With r2SCAN+rVV10, we obtain for Zr(OEt)4 adsorbed on α-cristobalite SiO2(101) with 4.9 single silanols per nm² (intact molecule, surface coverage 0.61 nm^-2) an adsorbate charge state from Bader charge analysis (net charge, electron gain negative) of 0.08 e and a vacuum energy level shift on adsorption of -0.34 eV.